First-principles data

Crystal  System  Functional  Remark  QCC C_Q for Zn-67 [MHz]  Electric-field-gradient (EFG) asymmetry η
a-InGaZnO₄ cooled at a rate of 3 × 10¹² K/s  Zn atom (bonded to 4 O; 3.35 Å from the defect) at an O vacancy holding one H (charge -1; as H on metal; the missing O was bonded to 3 Ga; nearest metals Ga at 1.9 Å, Ga at 2.4 Å, Ga at 2.5 Å, Ga at 2.7 Å and Zn at 3.4 Å)  r²SCAN  such values missed their lab check; a learned potential made the glass; it may ionize in a larger cell; metals trap two of the electrons, and in HSE06 such forms are almost never as stable as charge +1  15.6  0.52